Calculations on BaAc3Fe4O12 (Amm2) with r2SCAN+U yield a nearest neighbours (Fe–O) of 1.97 Å, a nearest neighbours (Ac–O) of 2.69 Å and a nearest neighbours (Ba–O) of 2.76 Å.